DFT results

Formula  Space group  Case  Functional  Remark  Result
rutile TiO2  P42/mnm  vacancy of O, net spin 0 μB at charge +2 and 1 μB at charge +1  HSE06  depends on the cell's size; from an extrapolated curve; such values missed their lab check  Franck–Condon relaxation energy in charge state +1 after a vertical transition from charge state +2 0.85 eV; Huang–Rhys factor on the q = +1 potential energy surface, starting from the q = +2 structure 18
alpha-quartz silica  -  Mg_Si-F_O pair, net spin 1 μB at charge +2 and 0 μB at charge +1  HISS  it has rearranged away from the named sites; such values missed their lab check  Franck–Condon relaxation energy in charge state +2 after a vertical transition from charge state +1 1.59 eV; Huang–Rhys factor on the q = +2 potential energy surface, starting from the q = +1 structure 35; effective mode energy in charge state +2, one-dimensional +2/+1 configuration coordinate 39 meV; Franck–Condon relaxation energy in charge state +1 after a vertical transition from charge state +2 1.76 eV; Huang–Rhys factor on the q = +1 potential energy surface, starting from the q = +2 structure 33; effective mode energy in charge state +1, one-dimensional +2/+1 configuration coordinate 47 meV
wurtzite GaN  P63mc  S on N's site next to a vacancy of Ga, net spin 2 μB at charge 0 and 1 μB at charge -1  HSE06  such values missed their lab check  Franck–Condon relaxation energy in charge state 0 after a vertical transition from charge state -1 0.58 eV; Huang–Rhys factor on the q = 0 potential energy surface, starting from the q = -1 structure 13; effective mode energy in charge state 0, one-dimensional 0/-1 configuration coordinate 37 meV; Franck–Condon relaxation energy in charge state -1 after a vertical transition from charge state 0 0.63 eV; Huang–Rhys factor on the q = -1 potential energy surface, starting from the q = 0 structure 14; effective mode energy in charge state -1, one-dimensional 0/-1 configuration coordinate 40 meV
wurtzite zinc oxide  -  C_O, net spin 1 μB at charge +3 and 0 μB at charge +2, in a metastable form at charge +3  HSE06  one charge is never the lowest (negative U); such values missed their lab check  Franck–Condon relaxation energy in charge state +3 after a vertical transition from charge state +2 0.96 eV; Huang–Rhys factor on the q = +3 potential energy surface, starting from the q = +2 structure 63; effective mode energy in charge state +3, one-dimensional +3/+2 configuration coordinate 13 meV; Franck–Condon relaxation energy in charge state +2 after a vertical transition from charge state +3 1.01 eV; Huang–Rhys factor on the q = +2 potential energy surface, starting from the q = +3 structure 53; effective mode energy in charge state +2, one-dimensional +3/+2 configuration coordinate 16 meV
tetragonal germanium dioxide  -  As_Ge, net spin 1 μB at charge 0 and 0 μB at charge -1  DD-r²SCAN  one charge is never the lowest (negative U); such values missed their lab check  Franck–Condon relaxation energy in charge state 0 after a vertical transition from charge state -1 1.24 eV; Huang–Rhys factor on the q = 0 potential energy surface, starting from the q = -1 structure 18; effective mode energy in charge state 0, one-dimensional 0/-1 configuration coordinate 64 meV; Franck–Condon relaxation energy in charge state -1 after a vertical transition from charge state 0 1.13 eV; Huang–Rhys factor on the q = -1 potential energy surface, starting from the q = 0 structure 16; effective mode energy in charge state -1, one-dimensional 0/-1 configuration coordinate 66 meV
beta-gallium oxide  -  V_Ga-N_O pair, on the Ga site with 4 O neighbours at a mean 1.84 Å and the O site with 3 Ga neighbours at a mean 1.87 Å, net spin 0 μB at charge -2 and 1 μB at charge -3  HISS  one charge is never the lowest (negative U); a lower electronic state was found; the pair isn't bound at some charges; from an extrapolated curve; such values missed their lab check  Franck–Condon relaxation energy in charge state -3 after a vertical transition from charge state -2 4.94 eV
beta-Si3N4  P63/m  B on Si's site next to Si on N's site, on the N site with 3 Si neighbours at a mean 1.73 Å, net spin 1 μB at charge +1 and 0 μB at charge 0  HSE06  the same atoms are lower as another defect; such values missed their lab check  Franck–Condon relaxation energy in charge state +1 after a vertical transition from charge state 0 0.93 eV; Huang–Rhys factor on the q = +1 potential energy surface, starting from the q = 0 structure 12; effective mode energy in charge state +1, one-dimensional +1/0 configuration coordinate 69 meV; Franck–Condon relaxation energy in charge state 0 after a vertical transition from charge state +1 1.06 eV; Huang–Rhys factor on the q = 0 potential energy surface, starting from the q = +1 structure 12; effective mode energy in charge state 0, one-dimensional +1/0 configuration coordinate 84 meV
rutile tin dioxide  -  N_O, net spin 1 μB at charge +4 and 2 μB at charge +3, in a metastable form at charge +3  HSE06  it has rearranged away from the named sites; the same atoms are lower as another defect; one charge is never the lowest (negative U); such values missed their lab check  Franck–Condon relaxation energy in charge state +4 after a vertical transition from charge state +3 0.82 eV; Huang–Rhys factor on the q = +4 potential energy surface, starting from the q = +3 structure 26; effective mode energy in charge state +4, one-dimensional +4/+3 configuration coordinate 24 meV; effective mode energy in charge state +3, one-dimensional +4/+3 configuration coordinate 17 meV; photoluminescence linewidth at 0 K for recombination of a valence-band hole with the defect in charge state +3 0.48 eV
InGaZnO4  P2/m  Mg on Zn's site next to interstitial F, with its cations ordered, net spin 1 μB at charge 0 and 0 μB at charge -1  HSE06  the same atoms are lower as another defect; from an extrapolated curve; such values missed their lab check  Franck–Condon relaxation energy in charge state 0 after a vertical transition from charge state -1 1.07 eV; Huang–Rhys factor on the q = 0 potential energy surface, starting from the q = -1 structure 46
HZO (HfZrO4)  Pc  H_i-Mg_Hf pair, net spin 1 μB at charge -2 and 0 μB at charge -3  r2SCAN  one charge is never the lowest (negative U); the pair isn't bound at some charges; from an extrapolated curve; such values missed their lab check  Franck–Condon relaxation energy in charge state -3 after a vertical transition from charge state -2 2.79 eV
sapphire (alumina)  -  Mg_Al, net spin 1 μB at charge 0 and 0 μB at charge -1  r2SCAN  depends on the cell's size; from an extrapolated curve; such values missed their lab check  Franck–Condon relaxation energy in charge state 0 after a vertical transition from charge state -1 0.43 eV; Huang–Rhys factor on the q = 0 potential energy surface, starting from the q = -1 structure 4.3
zinc-blende GaAs  F-43m  Si on As's site next to a vacancy of As, net spin 1 μB at charge +1 and 0 μB at charge 0  DD-r²SCAN  one charge is never the lowest (negative U); such values missed their lab check  Franck–Condon relaxation energy in charge state 0 after a vertical transition from charge state +1 0.62 eV
h-BN  P63/mmc  O on N's site, net spin 0 μB at charge +1 and 1 μB at charge 0  HISS  from an extrapolated curve; such values missed their lab check  Franck–Condon relaxation energy in charge state 0 after a vertical transition from charge state +1 1.28 eV; Huang–Rhys factor on the q = 0 potential energy surface, starting from the q = +1 structure 23
cubic diamond (carbon)  -  V_C-Mg_C pair, net spin 1 μB at charge +1 and 0 μB at charge 0  HISS  the spin is unsure; may be a broken-symmetry spin state; such values missed their lab check  Franck–Condon relaxation energy in charge state +1 after a vertical transition from charge state 0 0.15 eV; Huang–Rhys factor on the q = +1 potential energy surface, starting from the q = 0 structure 1.6; effective mode energy in charge state +1, one-dimensional +1/0 configuration coordinate 93 meV; Franck–Condon relaxation energy in charge state 0 after a vertical transition from charge state +1 0.15 eV; Huang–Rhys factor on the q = 0 potential energy surface, starting from the q = +1 structure 1.6; effective mode energy in charge state 0, one-dimensional +1/0 configuration coordinate 95 meV
m-hafnium oxide  -  V_O-Ti_Hf pair, on the O site with 3 Hf neighbours at a mean 2.08 Å, net spin 1 μB at charge +1 and 2 μB at charge 0  HISS  such values missed their lab check  Franck–Condon relaxation energy in charge state +1 after a vertical transition from charge state 0 1.22 eV; Huang–Rhys factor on the q = +1 potential energy surface, starting from the q = 0 structure 34; effective mode energy in charge state +1, one-dimensional +1/0 configuration coordinate 30 meV; Franck–Condon relaxation energy in charge state 0 after a vertical transition from charge state +1 1.18 eV; Huang–Rhys factor on the q = 0 potential energy surface, starting from the q = +1 structure 33; effective mode energy in charge state 0, one-dimensional +1/0 configuration coordinate 30 meV
cubic yttrium oxide  Ia-3  Sn_Y, on the Y site with 6 O neighbours at a mean 2.28 Å, net spin 0 μB at charge +1 and 1 μB at charge 0  r2SCAN  one charge is never the lowest (negative U); from an extrapolated curve; such values missed their lab check  Franck–Condon relaxation energy in charge state 0 after a vertical transition from charge state +1 0.92 eV; Huang–Rhys factor on the q = 0 potential energy surface, starting from the q = +1 structure 19